Calculations on PbLa7GaAl7O24 (P1) with HSEsol yield a computed bandgap energy of 2.12 eV.

Calculations on Ca2SiSe4 (Pnma) with HSEsol yield a computed bandgap energy of 3.41 eV.

Calculations on Rb2K3Re5O20 (I-4) with r²SCAN yield a modulus of elasticity in shear of 12.1 GPa and a tensile modulus of 31.2 GPa.

Calculations on Ta2ZnC (P-3m1) with PBEsol yield a bulk modulus B_0 of 194 GPa.

Calculations on CsIr2B2 (Fddd) with r2SCAN+rVV10 yield a magnetic moment of 0.00 μ_B/atom.

With r²SCAN, we obtain for a (10-1)-oriented surface of In8Ga16PN23 (Pm) a surface energy γ of 1.53 J m⁻².

Calculations on Mg2OsSi (P63/mmc) with r²SCAN yield a theoretical density of 6.58 g/cc, an energy above the convex hull of competing phases of 16 meV atom⁻¹, an atomization energy per atom of 4.32 eV atom⁻¹ and a DOS at E_F of 0.58 per eV per atom.

Calculations on MgAl2Te4 (I-42m) with HSE06 yield a computed minimum direct energy gap of 2.28 eV and a computed E_g (with SOC) of 2.02 eV.